Computed values

formula; symmetry; system; method; remark; electronic density of states near the Fermi level (within about 0.4 eV) [states/eV per atom]
orthorhombic La₄NiGa₃; Pmm2; Y at the La position (9-fold site), 1 in 16; hybrid DFT (HSE06); -; 0.703
orthorhombic OsOCl₂; Immm; F at the O position, 1 in 9; HSE06+D3(BJ); doubtful; 0.202